First-principles data

1. TiGeSe3 (space group Fddd): r2SCAN+rVV10 total magnetic moment per atom 0.00 μ_B/atom
2. 2H-SiC (space group P6_3mc): HSE06+D3 total magnetic moment per atom 0.00 μ_B/atom
3. double perovskite La2MgSnO6: PBE0 total magnetic moment per atom 0.00 μ_B/atom
4. scheelite-type ScVO4 (space group I4_1/a): r2SCAN+U total magnetic moment per atom 0.00 μ_B/atom